First-principles data

r2SCAN+rVV10 run on interstitial chromium within the layer of free-standing single-layer 2H-WSe2 (remark: the same atoms are lower as another defect; such values missed their lab check) finished: (0/−) thermodynamic transition level above the valence band edge = 1.64 eV, (0/−) thermodynamic transition level below the conduction band edge = 0.06 eV, (0/-1) charge transition level relative to the vacuum level = -3.70 eV
PW6B95-D3(BJ)//ωB97X-D3(BJ) run on RhCl(PF3)2 + Si2H6 → Rh(SiH3)(PF3)2 + SiH3Cl (silylation, gas phase) (remark: not checked against measurements) finished: ΔHr(T = 298 K) = -50.7 kJ mol⁻¹
r2SCAN-D4//rev-vdW-DF2 run on solid Al2(C12H18N2O2)(Me)4 (C12H18N2O2 has SMILES CC([O-])=CC(C)=NCCN=C(C)C=C(C)[O-]), molecular crystal, SG P-1, 1 f.u./primitive cell (remark: the same calculation in rev-vdW-DF2 missed its lab check on differences between like compounds; melting and decomposition are ignored; this method overstates metal-organics' vapor pressures, on average over tenfold; a very soft mode may overstate the entropy and pressure) finished: base-10 logarithm of the vapor pressure in Pa at 25 °C = -5.2, base-10 logarithm of the vapor pressure in Pa at 125 °C = 1.2, base-10 logarithm of the vapor pressure in Pa at 175 °C = 3.3, base-10 logarithm of the vapor pressure in Pa at 225 °C = 5.0, sublimation point at 1 Torr = 419 K
r2SCAN ΔSCF on r2SCAN+rVV10 geometries run on am-Al2O3 with a surface OH concentration of 7.2 per nm², F atom (in ClF; bonded to Cl) of reacted ClF3 (split into ClFO (with O from the slab, with no bond to the surface) and 2 × F (on Al)), adsorption density 0.90 nm⁻² (remark: not checked against measurements; one small patch, and a learned potential made the glass; the surface is metastable, as it has a lower form; other products may be lower) finished: initial-state part of the F 1s shift (relative to F bonded to Cl in gaseous ClF3, the mean over its unlike such atoms) = -0.55 eV
r2SCAN+rVV10 run on Ti-for-Te substitution in a freestanding 2H-phase MoTe2 monolayer (remark: such values missed their lab check) finished: (+/0) thermodynamic transition level above the valence band edge = -0.07 eV, (+/0) thermodynamic transition level below the conduction band edge = 1.24 eV, (+1/0) charge transition level relative to the vacuum level = -5.14 eV
r2SCAN + T-matrix and Boltzmann transport run on B1 magnesium oxide, Br_O, defect charge +1, concentration 1e20 cm⁻³, carrier-phonon scattering not included (remark: this method missed its lab check on dopants that give free carriers; the defect's scattering is probably a little low) finished: relative lowering of the 300 K lattice thermal conductivity = 30 %, added lattice thermal resistivity Δ(1/κL) at 300 K = 7.9 m K/kW
ωB97M-V//ωB97X-D3(BJ) run on the gas-phase dissociative electron attachment e⁻ + RuCl2(OH) → RuCl(OH)⁻ + Cl (remark: not checked against measurements; a ground state's spin is unsure) finished: Eth (thermochemical, 0 K) = 0.47 eV
r2SCAN-D4//ωB97X-D3(BJ) run on gas-phase bond fission of SbCl3(OH2) yielding SbCl2(OH2) + Cl (remark: not checked against measurements) finished: bond strength (BDE, 0 K) = 3.47 eV
LDA on r2SCAN+rVV10 geometries run on 180° DW on (10-10) in wurtzite-type ZnO, IDB* boundary on {10-10}, +3% equibiaxial strain ⊥ c (remark: not checked against measurements) finished: domain wall formation energy (DWE) = 150.3 mJ/m², domain-wall motion barrier per unit wall area = 159.0 mJ/m²
optB88-vdW//rev-vdW-DF2 run on CO on the Si-terminated C49-TiSi2(021) surface (a < c < b) (remark: the same calculation in rev-vdW-DF2 missed its lab check) finished: energy of adsorption (negative = exothermic) = -1.09 eV, formation energy E_f with respect to gaseous CH4, H2O and H2 = 1.54 eV
rev-vdW-DF2 run on Si2H6* → SiH3SiH2* + H* on Mo(110) precovered with 1.7 (CH3)3CN/nm², slab cell with a surface area of 1.75 nm² (remark: this method missed its lab check on clean surfaces' barriers; the saddle is mainly another motion than the bond's breaking) finished: reverse activation barrier from the separately adsorbed products = 3.01 eV, apparent activation energy relative to the gas-phase reactant = -0.25 eV
rev-vdW-DF2 run on Al(C2H5)I adsorbed on Al-terminated γ-TiAl(110) (remark: this method missed its lab check; some starts fell apart, so it may be short-lived) finished: formation energy relative to Al(s), CH4(g), HI(g) and H2(g) = -1.05 eV
PBEsol ΔSCF on r2SCAN+rVV10 geometries run on H–Si(100)(2×1) with one Si–H bond per dimer atom, C atom (in C13H17HfO; bonded to 3 C and Hf; one of 2 alike) of the adsorbed product of the step Si-H* + Hf(MeCp)2Me(OMe) → Si-Hf(MeCp)2(OMe)* + CH4, adsorption density 0.85 nm⁻² (remark: its lab check passed, but had no case like this; the product may have lower forms) finished: C 1s core-electron binding energy (CEBE) from the adsorbate-free substrate's vacuum level on a scale anchored to one measured line = 289.79 eV
r2SCAN+rVV10 run on perovskite SrTiO3 with 3 Ba for Sr in 4 formula units, lowest arrangement found, (001) film at +1% biaxial strain, space group Pmm2, pseudocubic axes a ≤ b (remark: not checked against measurements; for one orientation of the dopants; omits the quantum motion that keeps real SrTiO3 non-polar; includes local shifts around the defects) finished: average a-axis polar displacement of titanium atoms = 0.126 angstrom, mean Ti polar displacement along the b axis = 0.126 angstrom, average polar shift of Ti in the c direction = 0.000 angstrom
LDA on r2SCAN geometries run on cubic boron nitride [F-43m, cubic], slip by 1/2[1-10] on the (111) plane, on the shuffle plane, slip plane compressed equibiaxially by 2% (remark: not checked against measurements) finished: unstable stacking fault energy γ_usf with relaxation only normal to the slip plane = 7405 mJ/m²
r2SCAN + T-matrix and Boltzmann transport run on zinc-blende AlAs [F-43m], Mo on Al's site, charge +1, 2 unpaired electrons, no free-carrier scattering, 1e20 defects/cm³ (remark: this method missed its lab check on dopants that give free carriers; the defect's scattering is probably a little low; leaves out scattering by the defect's spin or reorientation) finished: κL (300 K, defect IFC perturbation only) = 63.0 W m-1 K-1